DFT results

WMoS4 [P-6m2], Sb atom occupying a Mo lattice site, sublattice concentration 1/4; r2SCAN+D3(BJ) (remark: doubtful); unit cell dimension c: 12.23 angstrom
NiNb2S5 [Cmcm], sheet, 2 layers; DFT (PBEsol) (remark: doubtful); density of electronic states g(E) within roughly 0.2 eV on either side of the Fermi level: 0.205 states/eV per atom
TaSe2 (tantalum diselenide), neutral Se vacancy in a sheet, 36-atom supercell; DFT (PBE); out-of-plane distance between the outermost atoms: 3.460 angstrom; mean outward displacement of first-shell atoms from the defect site: 0.353 angstrom; maximum host-atom displacement: 0.880 angstrom
Mg2CdHgI8 [Pm]; PBE+D3(BJ); average distance from Hg to its 4 nearest neighbors: 2.841 angstrom; average distance from Cd to its 4 nearest neighbors: 2.811 angstrom
(001)-oriented LaMnSi2 surface [Cmcm], film thickness 4.0 Å; r2SCAN+rVV10; density of electronic states g(E) within roughly 0.2 eV on either side of the Fermi level: 0.464 states/eV per atom; degree of spin polarisation around EF: -12.78 %; largest on-site spin moment: 3.385 Bohr magnetons
Sc2GaAl3N6 [C2/m]; RPBE (remark: doubtful: it includes the strain energy of another functional's geometry); formation energy referenced to the R-3m phases of ScAlN2 and GaAlN2: -2.999 meV/atom
AuCuSnBi [Pmm2], Pb atom occupying a Sn lattice site (next to 4 Au and 2 Cu), Pb doping level: 25%; DFT (PBE); unit-cell parameter a: 4.405 angstrom; lattice parameter b: 5.483 angstrom; unit cell dimension c: 7.747 angstrom; average bond length at the dopant site (6 nearest neighbors): 2.974 angstrom; change in average atomic volume: 1.238 %
Ti2AlN3 [P-1], neutral Al vacancy, 36-atom supercell, elemental reference states; revTPSS (remark: doubtful: it includes the strain energy of another functional's geometry); E_form: 1.2 eV
Sr4HfZrTi2O12 [I4/mmm]; PBE0 (remark: doubtful: it includes the strain energy of another functional's geometry); formation energy referenced to the P4/mmm phases of Sr2HfTiO6 and Sr2ZrTiO6: 0.064 meV/atom
(001)-oriented scheelite-type PWO surface [I41/a], film thickness 5.8 Å; DFT-LDA; ionization potential: 6.3 eV
4H-tin disulfide, free-standing 2D crystal, 2-layer slab; revPBE+D3(BJ); energy of cleavage: 0.6 J/m2
HfO2 (hafnia) [P42/nmc], (101) face, film thickness 11.9 Å; HSE06@PBE; theoretical direct band gap: 6.109 eV [experiment: bulk HfO2 (phase not stated): smallest direct gap = 5.9 eV]
HfZr4N5 [Immm], (010) surface, 9.1 Å film; PET-OMAD-S (machine-learned potential); surface energy γ: 1.4 J/m2
(110)-oriented GeSiO4 surface [C2221], film thickness 15.2 Å; HSE06@PBE; theoretical direct band gap: 6.036 eV
HfVO4 [P21/c]; DFT (PBE); theoretical bandgap energy: 0.0 eV
(0001)-oriented corundum-type indium(III) oxide surface [R-3c], film thickness 9.6 Å; DFT-LDA; theoretical bandgap energy: 1.5 eV [experiment: bulk In2O3 (corundum (α), R-3c): optical gap = 3.7 eV]